[DFT (PBEsol)] TlIn4Cl2Br3 [C2/m]: Voigt–Reuss–Hill shear modulus = 5.98 GPa, Hill Young's modulus EH = 16.42 GPa, highest Γ-point phonon frequency of the simulation cell = 125.7 cm⁻¹, isotropic Poisson ratio (VRH) = 0.372, isotropic aggregate VP = 2.449 km/s, speed of sound (shear waves, polycrystal) = 1.104 km/s
[r²SCAN+rVV10] tetragonal Cu₄Ni [I4/m]: formation energy per atom = 0.0 eV/atom